DFT results

Compound; Theory; Remark; Core-level Y 3d5/2 binding energy (interior line, about 4 Å deep, from the vacuum level, calibrated to one measured line) [eV]
surface-fluorinated bixbyite Y₂O₃(111) (3.1 F_br/nm²); HSE06 ΔSCF on r2SCAN+rVV10 geometries; "its lab check passed, but had no case like this; its calibration, in a metal, may not carry over"; 161.03